We ran Ziman's formula (on r²SCAN's electron-phonon coupling, with PBEsol's spin-orbit correction) on Cu3HfTe4 [P-43m] and found that its rise of the phonon-limited resistivity with temperature at 300 K in r2SCAN, with any correction for spin-orbit coupling is 0.348 % per K.
When CuBe2GaTe4 [I-42m] is calculated with an optimally tuned hybrid with spin-orbit coupling, the calculated band gap is 1.62 eV.